cubic diamond (C), substitutional Mg paired with substitutional Sn, charge state +2, S = 1, approximately C_3v symmetry / hybrid DFT (HSE06) (remark: probably depends on the cell's size) / integrated spin density summed over all C sites: 1.96 electrons / integrated spin density summed over all Mg sites: 0.03 electrons / integrated spin density summed over all Sn sites: 0.01 electrons
ordered Hf0.5Zr0.5O2 (Pc), O vacancy defect paired with a Zr vacancy defect, O site, CN = 1 Hf + 2 Zr, ⟨d⟩ = 2.11 Å, M = 1 μB (q = +1) and 0 μB (q = 0), metastable geometry for q = +1 / DFT (r2SCAN) (remark: such energies were too low in their lab check) / classical (Franck-Condon) emission energy for radiative electron capture at charge +1: 3.00 eV
the gas-phase dissociation GeF(hmds)⁺ → Ge(hmds) + F⁺, hmds: bis(trimethylsilyl)amido / ωB97M-V//ωB97X-D3(BJ) (remark: not checked against measurements) / energy of dissociation at 0 K: 14.61 eV
clean 4H-SiC (11-20), C atom (in C2H5Zn; bonded to 3 H and C) of reacted ZnEt2 (split into C2H5Zn (on C and Si) and C2H5 (on Si)), adsorbate coverage of 0.93 per nm² / HSE06 ΔSCF on r²SCAN+rVV10 geometries (remark: not checked against measurements; other products may be lower) / C 1s binding energy shift vs. C bonded to 3 H and C in gas-phase DEZ: -0.13 eV
initial complex of GaHF2 with BH3 on the gas-phase ligand-exchange pathway to GaH2F + BH2F, in the singlet electronic state / ωB97M-V//ωB97X-D3(BJ) (remark: not checked against measurements) / relative enthalpy ΔH at 298 K (isolated reactants taken as zero): -96.3 kJ/mol
trigonal Ni2Al3 (P-3m1), C at a vacancy of Ni near Ni on Al's site, substituting one 2d Al atom / RPBE (remark: not checked against measurements) / formation energy relative to that of off-center C on Al's site, at the 2d Al site: -0.26 eV
amorphous multicomponent oxide with In, Ga and Zn cations in a mole ratio of 1:3:2, Zn atom (bonded to 4 O; 3.72 Å from the defect) at interstitial H (charge -1; as H on metal; nearest metals Ga at 1.8 Å, In at 1.9 Å, Ga at 3.1 Å, Ga at 3.3 Å and Ga at 3.3 Å) / LAK on r²SCAN geometries (remark: such values missed their lab check; a learned potential made the glass; usually not the lowest form at this charge; includes a lasting rearrangement of the glass) / nuclear quadrupole coupling constant C_Q of ⁶⁷Zn: 23.2 MHz
a regular Si-Si bond with added F near the interface of SiO2 on relaxed Si0.5Ge0.5(001), 0.7 Å into the Si0.5Ge0.5 from interface 2 / HISS (remark: one site in one model; not checked against measurements) / energy required to remove the F atom to a free neutral atom at fixed defect charge 0: 3.58 eV / fluorine binding energy referenced to the free atom (Fermi energy at the Si0.5Ge0.5 valence-band maximum, positive if favourable): 4.28 eV / energy cost of removing the bound F as a free atom with E_F at mid-gap of Si0.5Ge0.5: 3.69 eV
self-trapped holes (a peroxide at charge +2) in amorphous InGaZnO4 (cooled at 270 K/ps), residing within a few Å of oxygen at the upper edge of the valence band, initially bound to zinc at 1.94, 1.99 and 2.00 Å and to indium at 2.22 Å / DFT (r2SCAN) (remark: a learned potential made the glass; not checked against measurements, and a related check on crystals missed; a single hole may be bound too weakly; one site in one model; includes a lasting rearrangement of the glass) / U_eff: -0.27 eV
AlSb, Mn dopant on an Al site, defect charge -1, spin magnetic moment 5 μ_B / DFT (PBEsol) (remark: its small supercell probably lowers the symmetry) / Mn–Sb distance to the 4 nearest Sb neighbors: 2.65 Å / longitudinal force constant Φ_L(Mn–Sb) for the 4 Sb atoms nearest to Mn: 4.9 eV/Å²
regular Hf-O bond near the interface of HfO2-covered Ge(001), 1.8 Å into the amorphous HfO2 from interface 1, the upper (001) face of Ge against HfO2, total charge 0, reaction: among the atoms of Hf-O + HF, a step that breaks O-Hf, O-Hf, O-Hf, O-Hf, Hf-O and O-H and forms O-Hf and O-H / r²SCAN+rVV10 (remark: one path at one site in one model; not checked against measurements) / energy difference between final and initial states, E_f − E_i: -0.54 eV
the Si adatom on Si-terminated C49 ZrSi2(130), ideal cut, lowest-energy termination / DFT (PBEsol) (remark: not checked against measurements; this ideal face wouldn't be stable in equilibrium) / effective formation energy (stoichiometric bulk reference, 300 °C): -0.15 eV
SiI2OCH(CH3)2 adsorbed on the TiSi2 (131) facet terminated by silicon and titanium (C54 structure, a axis shortest, c axis longest) / rev-vdW-DF2 (remark: some starts fell apart, so it may be short-lived) / closest O(ads)–Ti(surf) contact: 2.11 Å / closest Si(ads)–Ti(surf) contact: 2.56 Å / closest I(ads)–Ti(surf) contact: 2.81 Å / C-C bond length of the adsorbed species: 1.51 Å / C–O bond distance in the adsorbate: 1.50 Å / O–Si bond distance in the adsorbate: 1.75 Å
vitreous As2Se3, reaction Se-Se + H2 → Se-H + H-Se of one molecule with one Se-Se bond, one 2.36 Å bond taken as representative, with the attacked Se bonded to 1 Se and 1 As and the leaving Se bonded to 1 Se and 1 As at an angle of 97° to the bond / r²SCAN on r²SCAN+rVV10 geometries (remark: the same calculation in r2SCAN+rVV10 missed its lab check on reaction energies; a learned potential made the glass) / reaction energy ΔE referenced to the isolated molecule and the bare glass, negative if favorable: 0.23 eV
argon diffusion in the Ru lattice / RPBE (remark: the same calculation in r2SCAN missed its lab check) / energy of substitutional Ar above the most favourable Ar configuration there: 0.00 eV / E(Ar_Ru + V_Ru pair) − E(most stable Ar state there): 0.64 eV
Ge(111), with one H on each top Ge atom, ordered monolayer of the alkyne C12H5F17 (Ge-H* + R-C≡CH → Ge-CH=CHR*, R = 1H,1H,2H,2H-perfluorodecyl), 2.89 molecules per nm², 2 per cell / r²SCAN+rVV10 on rev-vdW-DF2 geometries (remark: this kind of calculation missed its lab check; such changes were mostly too negative) / surface-dipole contribution to the work function change on coating (vacuum-level step, no band bending): 0.92 eV
C on O's site near the interface of amorphous Al2O3 on β-Ga2O3(-201), β-Ga2O3, 3.4 Å from interface 1 / hybrid DFT (HSE06) (remark: one site in one model; includes a wider rearrangement of the stack; an unsure charge correction; its depth differs with its charge; this method missed its lab check) / charge transition level (CTL) +4/+2 with the β-Ga2O3 VBM set to zero: 2.85 eV
gaseous MoO2I, name: iododioxomolybdenum / G0W0@ωB97X-D3(BJ)//ωB97X-D3(BJ) (remark: not checked against measurements) / BE of occupied level 7 (levels counted from the highest, degeneracies grouped): 13.3 eV / BE of occupied level 8 (levels counted from the highest, degeneracies grouped): 13.7 eV / BE of occupied level 9 (levels counted from the highest, degeneracies grouped): 14.1 eV / BE of occupied level 10 (levels counted from the highest, degeneracies grouped): 14.6 eV / BE of occupied level 11 (levels counted from the highest, degeneracies grouped): 14.9 eV / BE of occupied level 12 (levels counted from the highest, degeneracies grouped): 21.4 eV
In-Zn-O in the amorphous phase (In:Zn at. ratio 1:5), O atom (bonded to 4 Zn; 3.07 Å from the defect) at an O vacancy (charge 0; the missing O was bonded to 4 Zn; nearest metals Zn at 1.6 Å, Zn at 1.7 Å, Zn at 1.8 Å, Zn at 2.5 Å and In at 3.0 Å) / HSE06 on r²SCAN geometries (remark: such values missed their lab check; a learned potential made the glass; it may ionize in a larger cell) / oxygen-17 quadrupolar coupling C_Q: 4.20 MHz
HCHO* → HCO* + H* on EtCp-precovered Mo(110) (2.3 EtCp/nm²), 1.75 nm² of surface per periodic cell / rev-vdW-DF2 (remark: this method missed its lab check on clean surfaces' barriers) / energy barrier for the surface reaction from the adsorbed initial state: 0.68 eV / reverse barrier height, E_b,rev, from products at infinite separation on the surface: 1.00 eV
CoCp(CO)2 adsorbed on bare β-Si3N4(0001), non-dissociative adsorption, θ = 0.67 nm⁻² / r²SCAN+rVV10 (remark: the surface is metastable, as it has a lower form) / Bader net charge on the adsorbed molecule or its fragments: -0.31 e / change in vacuum level on adsorption: -0.62 eV
N on Ge's site with added H near the interface of pseudomorphic Si0.5Ge0.5 on Si(001), located in Si0.5Ge0.5, interface 1 at a distance of 3.1 Å / HISS (remark: one site in one model; the passivant doesn't stay bonded at the defect; not checked against measurements) / passivation energy referenced to molecular H2 (negative = exothermic, E_F at mid-gap of Si0.5Ge0.5): -0.45 eV
cubic CaF2 (Fm-3m), K interstitial, in the lowest-energy configuration along its migration path / hybrid DFT (HSE06) (remark: not checked against measurements) / relaxation volume for q = +1, E_F at the VBM: 21.5 Å3 / relaxation volume at charge +1, Fermi level at the bottom of the conduction band: 33.7 Å3
gas-phase ligand exchange between SiH2Br2 and BH3 to form SiH3Br and BH2Br / ωB97M-V//ωB97X-D3(BJ) (remark: not checked against measurements) / ΔH_rxn at 298 K: -0.9 kJ/mol / reaction Gibbs free energy (T = 100 °C, p = 1 bar): -4.9 kJ/mol / reaction Gibbs free energy (T = 200 °C, p = 1 bar): -5.9 kJ/mol / reaction Gibbs free energy (T = 300 °C, p = 1 bar): -6.9 kJ/mol / reaction Gibbs free energy (T = 400 °C, p = 1 bar): -7.9 kJ/mol
the reaction MoBr2* + H* → MoBr* + HBr* on Si-terminated Mo5Si3(110) / rev-vdW-DF2 (remark: this method puts whole depositions too far uphill) / energy change of the surface reaction, each species adsorbed on its own: 2.51 eV
hexagonal MoP (P-6m2), vacancy-assisted Pt migration, replacing phosphorus, with a phosphorus-site vacancy as its partner / optB86b-vdW on r²SCAN geometries (remark: not checked against measurements) / binding energy of the solute–vacancy pair (positive values mean binding): 0.15 eV
α-cristobalite SiO2(101) with 4.9 single silanols per nm², band of the Si-O stretch of OH bonded to Si (mixed with the motion of the slab's own bonds; 2 modes per cell) at the reacting site after the step O-H* + Si(nPr)Cl3 → O-Si(nPr)Cl2* + HCl, 1.6 nm² cell / rev-vdW-DF2 (remark: not checked against measurements; the product may have lower forms) / out-of-plane IR intensity per cell: 32 km/mol
baddeleyite-type HfO2, Nb dopant on a Hf site paired with the F interstitial, charge +1, spin 1/2, about C1 symmetry, nucleus: Hf with 7 O at 2.04 to 2.24 Å, 4.23 Å from the atom with the most spin / r²SCAN on HSE06 geometries / Voronoi atomic spin population ρ: 0.005 electrons
In-Ga-O in the amorphous phase (In:Ga at. ratio 2:1), O atom (bonded to 3 In; 2.97 Å from the defect) at an O vacancy holding one H (charge -1; as H on metal; the missing O was bonded to 2 In and 1 Ga; nearest metals Ga at 1.5 Å, In at 2.0 Å, In at 2.6 Å, In at 3.2 Å and Ga at 3.2 Å) / HSE06 on r²SCAN geometries (remark: such values missed their lab check; a learned potential made the glass; it may ionize in a larger cell; metals trap two of the electrons, and in HSE06 such forms are almost never as stable as charge +1) / oxygen-17 quadrupolar coupling C_Q: 4.89 MHz
monoclinic ordered Sc0.125Al0.875N (Cm), K interstitial, ordered alloy, chemical potentials referenced to the elemental phases / rev-vdW-DF2 with HSE06 band edges (remark: a lower state may be missing; not converged with the cell's size; not checked against measurements) / defect formation energy at mid-gap: 7.28 eV / preferred defect charge q with the electron chemical potential at mid-gap: 1 e
Ga-Zn-O in the amorphous phase (Ga:Zn at. ratio 2:1), Ga atom (bonded to 4 O; 3.59 Å from the defect) at an O vacancy (charge +2; the missing O was bonded to 2 Ga and 1 Zn; nearest metals Zn at 1.8 Å, Ga at 2.1 Å, Ga at 2.6 Å, Zn at 3.0 Å and Ga at 3.3 Å) / HSE06 on r²SCAN geometries (remark: such values missed their lab check; a learned potential made the glass) / C_Q (e²qQ/h) of ⁷¹Ga: -20.8 MHz
otherwise H-terminated Si(110), band of the symmetric Si-Cl stretch of Cl bonded to Si (mixed with the Si-Si stretch of Si bonded to three Cl and Si; the higher in wavenumber of 2 such; one mode per cell) at the reacting site after the step SiCl4(g) → SiCl3* + Cl* (at two bonded surface atoms (bare Si and bare Si)), cell covering 1.3 square nanometres / r²SCAN+rVV10 (remark: the product may have lower forms) / harmonic frequency: 529 cm-1 / harmonic frequency with H replaced by D: 532 cm-1